MgHgS2, (010) film, about 9 Å thick (on the ordered crystal's own axes), with Cd for the outermost Hg / HISS+SOC / conduction band minimum below the vacuum level: 4.08 eV